Calculated properties

InGaAlN3 in Cm was studied in PBEsol, where its transverse acoustic velocity vT in polycrystalline form equals 3.932 km s⁻¹ and its θD^el equals 565.8 K.
Within r²SCAN, Hg3Zn3Se5Te in P3m1 is found to have a ΔEf of -0.5 eV per atom.